DFT results

formula	space group	case	method	remark	result
RbSb2	C2/m	holes	r2SCAN+SOC	The undoped crystal's own electrons and holes change the coefficient by 10 μV/K or more up to 10¹⁸ per cm³ at 600 K and up to 10¹⁹ at 900 K, and the second set's often at heavier doping and lower temperature too. Those values, of which some even have their sign reversed, hang on the gap, and on giving electrons and holes the same relaxation time. r2SCAN usually makes a gap too narrow. HSE06 gives these bands a gap of 0.83 eV	Seebeck coefficient at 900 K (doping 1e+18 per cm³) -31 μV/K; Seebeck coefficient at 900 K (doping 1e+19 per cm³) 319 μV/K; Seebeck coefficient at 900 K (doping 1e+20 per cm³) 214 μV/K; Seebeck coefficient at 900 K (doping 1e+21 per cm³) 66 μV/K
Sr3YRhO6	R-3c	-	r²SCAN	-	rms displacement along one axis at 298 K (Sr) 0.075 Å; rms displacement along one axis at 298 K (Y) 0.063 Å; rms displacement along one axis at 298 K (Rh) 0.056 Å; rms displacement along one axis at 298 K (O) 0.081 Å